| Formula | System | Method | Remark | Shortest bond from adsorbate Mo to surface Ta [Å] |
|---|---|---|---|---|
| Mo(NMe2)4 adsorbed on bare θ-TaN(0001), ending in Ta | coverage 1.12 per nm², intact | rev-vdW-DF2 | partly dissociated, with a bond stretched by over 18%; the surface is metastable, as it has a lower form; at best metastable, as a reacted form is lower in r2SCAN+rVV10 | 2.55 |